Computed values

| compound | symmetry | system | theory | remark | ¹⁰⁷Ag dipolar hyperfine coupling T (A_∥ = a_iso + 2T) [MHz] |
|---|---|---|---|---|---|
| HZO | Pc, No. 7 | hafnium-site silver (AgHf), polar orthorhombic phase, Hf and Zr in alternate (001) planes, charge 0, spin 1/2, about C1 symmetry, nucleus: Ag with 5 O at 1.99 to 2.53 Å, part of the defect, 2.53 Å from the atom with the most spin | DFT-HSE06 | transition-metal guests' couplings missed their lab check; the orbital term is left out, and may be large | -3.70 |
| C | Fd-3m | Ag on C's site, charge 0, spin 3/2, about Td symmetry, nucleus: Ag with 12 C at 1.90 to 2.58 Å, part of the defect and with the most spin | DFT-HSE06 | transition-metal guests' couplings missed their lab check; the orbital term is left out, and may be large | 0.00 |